crystal  functional  remark  result
decomposition of adsorbed CHNH2 to adsorbed NH2 and adsorbed CH on the Mo(111) surface  harmonic transition-state theory on RPBE//rev-vdW-DF2  -  base-10 logarithm of the forward reaction rate constant in s⁻¹ at 200 °C 8.0; base-10 logarithm of the forward reaction rate constant in s⁻¹ at 300 °C 8.9; base-10 logarithm of the forward reaction rate constant in s⁻¹ at 400 °C 9.6; log10 of the reverse reaction rate per site in s⁻¹ at unit coverages and 300 °C -2.3
the reaction CH3C(CH2)CHC(CH3)CH2O* + O* → CH3C(CH)CHC(CH3)CH2O* + OH* on Ru(10-11)  harmonic transition-state theory on optB88-vdW//rev-vdW-DF2  the same calculation in rev-vdW-DF2 missed its lab check on barriers  common logarithm of the rate constant of the forward reaction in s⁻¹ per site, at 200 °C and unit coverages 0.6; common logarithm of the rate constant of the forward reaction in s⁻¹ per site, at 300 °C and unit coverages 2.8; common logarithm of the rate constant of the forward reaction in s⁻¹ per site, at 400 °C and unit coverages 4.4; log10 of the reverse reaction rate per site in s⁻¹ at unit coverages and 300 °C 3.2